Computed values

formula; space group; functional; distance to the convex hull [meV per atom]; ρ_calc [g cm⁻³]
Cu4O(PO4)2; P-1; r²SCAN+U; 6; 4.52